Simulation summary

asymmetric 33.6° grain boundary (-2 -13 5)/(-3 -3 2) (Σ33) in fcc Au
functional: r2SCAN meta-GGA
excess volume per unit area: 0.38 Å